First-principles data

Within r2SCAN meta-GGA, Pb at the Bi position (site 2 of 3) in ordered Ba₀.₅Sr₀.₅MgBi₂ (space group I4mm) (site fraction 1/20) (remark: doubtful) is found to have a net spin magnetic moment per cell of 0.500 μ_B and a maximum atom-resolved spin moment of 0.038 μ_B.

Zn₂GaPN₄ (space group I-4) was studied in DFT-LDA, where its m_e* equals 0.31 mₑ.

Neutral Ag on the Pd site in LaPdAg₂In₄ (space group R-3m) (32-atom supercell) was studied in r2SCAN meta-GGA, where its average outward breathing displacement of the defect's nearest neighbours equals 0.103 Å and its largest host-atom relaxation distance equals 0.278 Å.

Within HSE06 hybrid DFT, Pd at the In position in delafossite copper indium oxide (site fraction 1/7) (remark: doubtful) is found to have a calculated widest band gap in the vicinity of the Fermi level of 1.155 eV.